Formula; Space group; System; experiment; Method; Remark; Result
Sc2BiSbSe4Te2; P1; S dopant on a Te site (next to 2 Bi and 1 Sb), 1-in-6 replacement; -; HSE; -; "calculated maximum gap around the Fermi energy 0.962 eV; calculated energy of the lowest unoccupied state relative to the highest occupied state 0.962 eV"
TiGeO4; P-421m; -; -; HSE; -; calculated lowest direct bandgap 3.254 eV
CoNiSi2; P21; (001) surface, 8.8 Å film; -; AM05; -; work function φ 4.6 eV
CuO; P42/mmc; (101) surface, 7.7 Å film; -; PW91; doubtful: it includes the strain energy of another functional's geometry; surface energy γ 0.6 J/m²
hexagonal VSi2; -; -; a = 4.572 Å (hexagonal), density = 4.7 g/cm³ (hexagonal); GGA-PBEsol; -; "unit-cell parameter a 4.521 Å; unit-cell parameter c 6.322 Å; density 4.767 g/cm3; mean nearest-neighbour distance 2.472 Å; minimum interatomic distance 2.465 Å"
rocksalt InN; Fm-3m; Zr dopant on an In site, 1-in-16 replacement; -; GGA-PBE; -; "unit-cell parameter a 4.723 Å; average distance from the dopant site to its 6 nearest neighbors 2.289 Å; relative variation of the volume per atom 0.906 %"
Ba2ZrTiO6; Fm-3m; neutral Ba vacancy, 40-atom cell, from the pure elements; -; r²SCAN; -; E_form 9.7 eV
scheelite-type RbTcO4; I41/a; -; -; WC; doubtful: it includes the strain energy of another functional's geometry; ΔE_f -1.7 eV per atom
SbAs; R3m; neutral As vacancy, 32-atom cell; -; r²SCAN; -; "mean outward displacement of first-shell atoms from the defect site -0.116 Å; displacement d_max of the most displaced host atom 0.116 Å"
HfWNi4; C2/m; (100) surface, 3.9 Å film; -; GGA-PBE; -; density of electronic states g(E) within roughly 0.2 eV on either side of the Fermi level 1.216 states/eV per atom
CsTaTe3; P63/mmc; Tl dopant on a Cs site, 1-in-6 replacement; -; GGA-PBEsol; doubtful: the cells may differ in a second way, such as a distortion that only some of them made, so their differences needn't come from the stated change; density of electronic states g(E) within roughly 0.4 eV on either side of the Fermi level 0.405 states/eV per atom
zincblende CdSe; -; -; CdSe (P63mc): bulk modulus = 54 GPa (polycrystal, 298 K); GGA-PBE; -; bulk modulus K 45 GPa
Pt4GeSi; Cmmm; In dopant on a Ge site, 1-in-4 replacement; -; GGA-PBE; -; energy of substitution 0.8 eV
Cd2HgCl6; C2/m; sheet, 2 layers; -; DFT-LDA; -; ionization energy 7.7 eV
KLaTe2; R-3m; neutral Te-site vacancy, supercell of 28 atoms; -; GGA-PBE; doubtful: the moment doesn't fit the electron count, so bands are partly filled on this k-mesh; "total spin moment m_s of the cell 0.778 μ_B; maximum local spin moment 0.046 μ_B"
ThSb2; -; (100) film, about 9 Å thick, with P for the outermost Sb; -; DFT-LDA; -; calculated E_g 0.0 eV